First-principles data

When Ga5ZnLa6 (Immm) is calculated with r²SCAN, the average interband ε₂ between 800 and 2500 nm is 35. When Co2Fe6N (I4/mmm) is calculated with r²SCAN, the average interband ε₂ between 800 and 2500 nm is 45. We ran r²SCAN on Au2Ag5Pd (Cm) and found that its average interband ε₂ between 800 and 2500 nm is 28. When BaGa2Ge2 (Cmcm) is calculated with r²SCAN, the average interband ε₂ between 800 and 2500 nm is 14. When Ir3RuLa2Si4 (P-4m2) is calculated with r²SCAN, the average interband ε₂ between 800 and 2500 nm is 20. When Ga2InAgLa (I-4m2) is calculated with r²SCAN, the average interband ε₂ between 800 and 2500 nm is 31. When Ni4La2Ge3Sb (P4mm) is calculated with r²SCAN, the average interband ε₂ between 800 and 2500 nm is 19. We ran r²SCAN on CrWTi (I4mm) and found that its average interband ε₂ between 800 and 2500 nm is 31. When AuSe (C2/c) is calculated with r²SCAN, the average interband ε₂ between 800 and 2500 nm is 8.2. We ran r²SCAN on Ac4RhIr2 (C2/m) and found that its average interband ε₂ between 800 and 2500 nm is 19. When Ir2RhFe5 (I4/mmm) is calculated with r²SCAN, the average interband ε₂ between 800 and 2500 nm is 43. We ran r²SCAN on ordered Hf1.5Ti0.5N (Amm2) and found that its average interband ε₂ between 800 and 2500 nm is 22.